{"compound": "(010)-oriented orthorhombic BaTeSe surface", "space_group": "#44", "system": "11.0 Å film", "method": "hybrid DFT (HSE06)", "remark": "doubtful: it includes the strain energy of another functional's geometry", "surface energy per unit area [J m-2]": 0.32}
{"compound": "orthorhombic Ba2Cu2SO3", "space_group": "#69", "method": "DFT (r2SCAN)", "incompressibility [GPa]": 87}
{"compound": "triclinic Sc3In7", "space_group": "#2", "system": "Zr substituting for Sc (Zr_{Sc}) (next to 10 In and 2 Sc), 1 in 9", "method": "DFT (PBEsol)", "density of electronic states g(E) within roughly 0.4 eV on either side of the Fermi level [states/eV per atom]": 0.506}
{"compound": "(110)-oriented L21 NbCo2Ga surface", "system": "4.2 Å film", "method": "DFT (r2SCAN)", "remark": "doubtful", "work function Φ [eV]": 4.55}
{"compound": "trigonal Ba3BiAsS8", "space_group": "#156", "method": "DFT (r2SCAN)", "harmonic mean of the directional hole effective masses [m_0]": 0.887}
{"compound": "CoSBr", "space_group": "C2/m", "system": "sheet, 1 layer", "method": "r2SCAN+rVV10", "formation energy [eV per atom]": -0.57}
{"compound": "monoclinic V5S8 (pentavanadium octasulfide)", "space_group": "#12", "system": "Ag substituting for vanadium (Ag_{V}) (site 3 of 3), 1 in 10", "method": "hybrid DFT (HSE06)", "spin polarization ratio near the Fermi energy [%]": 91.52, "net spin magnetic moment per cell [μB]": 14, "largest single-site spin moment (m_max) [μB]": 1.837}
{"compound": "monoclinic MgCu9In2", "space_group": "#12", "system": "neutral B interstitial (B_{i}), 36-atom cell", "method": "BEEF-vdW", "density of electronic states g(E) within roughly 0.4 eV on either side of the Fermi level [states/eV per atom]": 0.338}
{"compound": "tetragonal CsAgCl3", "space_group": "#139", "system": "neutral C interstitial (C_{i}), 40-atom cell, from the pure elements", "method": "AM05", "remark": "doubtful: it includes the strain energy of another functional's geometry", "defect formation enthalpy ΔHf [eV]": 2.71}
{"compound": "(10-11)-oriented hexagonal yttrium oxide surface", "space_group": "#164", "system": "22.1 Å film", "method": "OFR2", "electron affinity (EA) [eV]": 1.18, "measured": "Y2O3 (Ia-3): electron affinity = 1.84 eV"}
{"compound": "BaPdAs", "space_group": "P-6m2", "system": "(11-20) surface, 10.8 Å film", "method": "PBEsol+SOC", "density of electronic states g(E) within roughly 0.2 eV on either side of the Fermi level [states/eV per atom]": 0.769}
{"compound": "(100)-oriented tetragonal CoNbGe2 surface", "space_group": "#129", "system": "9.2 Å film", "method": "DFT-LDA", "work function Φ [eV]": 4.71}